Computed values

Crystal & Symmetry & Theory & Computed band gap [eV] \\
\hline
GdCo$_{2}$Ge$_{2}$ & I4/mmm & GGA-PBE & 0.00 \\